First-principles data

Task: estimate the PBEsol result for Mo diffusion along the (20-21)[1-210] symmetric tilt grain boundary in hcp Ru (remark: the same calculation in r2SCAN missed its lab check).
Answer: activation energy including any defect formation (along [1-210]) 3.27 eV, activation energy including any defect formation (along [10-1-4]) 4.64 eV, activation energy in the easiest direction minus the bulk's -2.29 eV and activation energy in the easiest direction minus the bulk's, plus the segregation energy -2.51 eV

Q: What does RPBE give for volume diffusion of bismuth in copper (remark: the same calculation in r2SCAN missed its lab check)?
A: The activation energy including any defect formation is 1.27 eV.

Task: estimate the PBEsol result for volume diffusion of platinum in rhodium (remark: the same calculation in r2SCAN missed its lab check).
Answer: activation energy including any defect formation 3.98 eV

Q: What does rev-vdW-DF2 give for C diffusion along the coincidence interface of Cu(111) with two sheets of 2H-MoS2 (19:12 coincidence cell, rotation angle 6.6°, MoS2 strained by -0.2% and -0.2%) (remark: the same calculation in r2SCAN missed its lab check; an idealized interface)?
A: The activation energy including any defect formation (along [-101]) is 0.86 eV, the activation energy including any defect formation (along [1-21]) is 0.86 eV, the activation energy in the easiest direction minus the bulk's is -0.22 eV and the activation energy in the easiest direction minus the bulk's, plus the segregation energy is -0.43 eV.

Q: What does r2SCAN give for Si diffusing along a symmetric Σ5 (210)[001] tilt boundary in BCC molybdenum (remark: this method missed its lab check)?
A: The activation energy including any defect formation (along [001]) is 2.85 eV.

Q: What does RPBE give for N diffusion along the coincidence interface of Mo(110) with N-terminated WC-type TaN(0001) (15:14 coincidence cell, rotation angle 0.4°, TaN strained by 1.4% and -0.7%) (remark: the same calculation in r2SCAN missed its lab check; an idealized interface)?
A: The activation energy including any defect formation (along [-111]) is 2.17 eV, the activation energy including any defect formation (along [1-12]) is 2.17 eV, the activation energy in the easiest direction minus the bulk's is 1.49 eV and the activation energy in the easiest direction minus the bulk's, plus the segregation energy is -0.44 eV.

Task: estimate the r2SCAN result for O diffusion along the Σ11 (113)[1-10] symmetric tilt grain boundary in fcc Ag (remark: this method missed its lab check).
Answer: activation energy including any defect formation (along [1-10]) 0.71 eV, activation energy including any defect formation (along [33-2]) 0.78 eV, activation energy in the easiest direction minus the bulk's 0.24 eV and activation energy in the easiest direction minus the bulk's, plus the segregation energy -0.24 eV

Q: What does PBEsol give for C diffusion along the fcc Ir Σ3[1-10](111) STGB (remark: the same calculation in r2SCAN missed its lab check)?
A: The activation energy including any defect formation (along [1-10]) is 1.41 eV, the activation energy including any defect formation (along [11-2]) is 1.41 eV, the activation energy in the easiest direction minus the bulk's is -0.32 eV and the activation energy in the easiest direction minus the bulk's, plus the segregation energy is -0.31 eV.

Task: estimate the r2SCAN result for Ag diffusion along the coincidence interface of Rh(111) with Ti-terminated TiN(111) (matched at 16:13 surface cells, rotated by 13.9°, TiN strained by -0.4% and -0.4%) (remark: this method missed its lab check; an idealized interface; metastable, as the host can rebuild around the defect).
Answer: activation energy including any defect formation (along [-101]) 3.14 eV, activation energy including any defect formation (along [1-21]) 3.14 eV, activation energy in the easiest direction minus the bulk's -0.32 eV and activation energy in the easiest direction minus the bulk's, plus the segregation energy -0.67 eV